Computed values

With phonons alone in PBEsol, with the spins held in order, at 300 K, we obtain for cubic cobalt gallium germanide (Co₂GaGe) (Fm-3m, #225) a phonon-limited electron mean free path at 300 K of 14.2 nm and a phonon contribution to the electrical resistivity at 300 K of 12.17 μΩ-cm.

With phonons alone in PBEsol, with the spins held in order, at 300 K, we obtain for cubic Ni₇Zn intermetallic (Fm-3m, #225) a phonon-limited electron mean free path at 300 K of 37.0 nm and a phonon contribution to the electrical resistivity at 300 K of 3.27 μΩ-cm.

Calculations on rhombohedral Fe₆Co intermetallic (R-3m, #166) with phonons alone in PBEsol, with the spins held in order, at 300 K yield a phonon-limited electron mean free path at 300 K of 13.9 nm and a phonon contribution to the electrical resistivity at 300 K of 7.06 μΩ-cm.